[HSE06 hybrid DFT] Ba2Ge (100) (space group Pnma), Ba termination above Ba, from the bulk band edges: electron affinity (EA) = 1.57 eV
[r2SCAN meta-GGA] Sr4PtZr3O12 (100) (space group P-1), O termination above O and O, from the bulk band edges: electron affinity (EA) = 3.22 eV
[HSE06 hybrid DFT] high-temperature BaGeO3 (001), O termination above Ba, from the bulk band edges: electron affinity (EA) = 1.09 eV
[r2SCAN meta-GGA] alpha-Sr2P2O7 (100), O (out of SrO) termination above P, 2 O, O, Sr (out of SrO), 2 O, Sr, PO, PO, Sr, 2 O and SrO, from the bulk band edges: electron affinity (EA) = 2.44 eV
[HSE06 hybrid DFT] BaAl4S7 (110) (space group Pmn21), S termination above Ba, from the bulk band edges: electron affinity (EA) = 2.59 eV
[HSE06 hybrid DFT] zinkosite (ZnSO4), (011) face, half a layer of ZnO2 termination above O, from the bulk band edges: electron affinity (EA) = 3.30 eV
[HSE06 hybrid DFT] Sr2MnGaO5 (space group Ima2), (110) surface, ending in half a plane of Mn over SrO, from the bulk band edges: electron affinity (EA) = 2.11 eV
[HSE06 hybrid DFT] SrTiO3 (100) (space group P4mm), TiO2 termination above SrO, from the bulk band edges: electron affinity (EA) = 3.69 eV; vs experimental value: SrTiO3 (Pm-3m): electron affinity = 3.9 eV